ωB97X-D3(BJ) predicts that gaseous Zr(tBu)Cl3⁺ (doublet, cation of: (tert-butyl)trichlorozirconium) has a maximum Cl–Zr–Cl valence angle of 112 °.